crystal & symmetry & functional & average of the 8 shortest interatomic distances from the Al site [Å] \\
\hline
AlTa2W8 & C2/m & r2SCAN & 2.777 \\